First-principles data

DFT (LDA) gives an In dopant on a Pt site (In_Pt) in Cu3Au-type TiPt3 (x_In = 16.7%) (remark: doubtful: the average over energy may be far from the value at the Fermi level itself, and can even change the other way) an electronic DOS in a window of about ±0.4 eV centered on the Fermi energy of 1.048 states/eV per atom.
DFT-HSE06 predicts that ScMo2In4 in No. 139 has an electronic DOS in a window of about ±0.4 eV centered on the Fermi energy of 0.442 states/eV per atom and a frequency of the highest optical mode at Γ in the computed cell of 219.9 cm-1.
DFT-HSE06 predicts that a Nb dopant on a Sc site (Nb_Sc) (site 1 of 2) in Sc4InSnC2 in No. 187 (substituted fraction x = 1/16) has an electronic DOS in a window of about ±0.4 eV centered on the Fermi energy of 0.290 states/eV per atom.
vdW-DF-cx predicts that MnRuBi4 in No. 10 has an electronic DOS in a window of about ±0.4 eV centered on the Fermi energy of 0.672 states/eV per atom, a spin polarisation of the electronic states near the Fermi level of -21.51 % and a maximum site-projected spin moment of 3.616 Bohr magnetons.
HISS predicts that ScRhPtSn in No. 119 has an electronic DOS in a window of about ±0.4 eV centered on the Fermi energy of 0.195 states/eV per atom.
DFT-HSE06 predicts that Ti3In2Se6 in C2/m has an electronic DOS in a window of about ±0.4 eV centered on the Fermi energy of 0.494 states/eV per atom.
DFT-PBEsol gives IrAgCu6 in No. 123 an electronic DOS in a window of about ±0.4 eV centered on the Fermi energy of 0.624 states/eV per atom.
r2SCAN-L gives ZnIr2Sn2 in P-3m1 an electronic DOS in a window of about ±0.4 eV centered on the Fermi energy of 0.403 states/eV per atom.
DFT-r2SCAN gives a neutral Fe vacancy (site 1 of 4) in Fe5Ni3B4 in Amm2 (36-atom cell) an electronic DOS in a window of about ±0.4 eV centered on the Fermi energy of 0.523 states/eV per atom, a spin polarisation of the electronic states near the Fermi level of -46.95 %, a total magnetic moment per cell of 35.95 Bohr magnetons and a maximum site-projected spin moment of 2.696 Bohr magnetons.
DFT-HSE06 predicts that a neutral W antisite on the Al site (W_Al) (next to 8 Al, 2 Nb and 2 Ta) in TaNbWAl9 in No. 42 (36 atoms per supercell) has an electronic DOS in a window of about ±0.4 eV centered on the Fermi energy of 0.292 states/eV per atom.
OFR2 predicts that AuAgIn in No. 107 has an electronic DOS in a window of about ±0.4 eV centered on the Fermi energy of 0.280 states/eV per atom.
DFT-r2SCAN predicts that a Zr dopant on a W site (Zr_W) (11-fold site) in WAl3 in No. 12 (x_Zr = 12.5%) has an electronic DOS in a window of about ±0.4 eV centered on the Fermi energy of 0.264 states/eV per atom.
r2SCAN+D3(BJ) gives Mo substituting for Nb in NbRu3Si2 in P4/mmm (1 in 4) an electronic DOS in a window of about ±0.4 eV centered on the Fermi energy of 0.489 states/eV per atom.
DFT-r2SCAN predicts that a neutral vacant In site (Va_In) in Zr3InC in No. 221 (40 atoms per supercell) has an electronic DOS in a window of about ±0.4 eV centered on the Fermi energy of 0.552 states/eV per atom.
v2-sregTM gives GaAl6P3As4 in No. 2 an electronic DOS in a window of about ±0.4 eV centered on the Fermi energy of 0.350 states/eV per atom.
DFT-r2SCAN gives a neutral vacant vanadium site (Va_V) in MgVCo2 in No. 123 (32 atoms per supercell) (remark: doubtful) an electronic DOS in a window of about ±0.4 eV centered on the Fermi energy of 0.680 states/eV per atom, a spin polarisation of the electronic states near the Fermi level of -1.52 %, a total magnetic moment per cell of 7.58 Bohr magnetons and a maximum site-projected spin moment of 0.995 Bohr magnetons.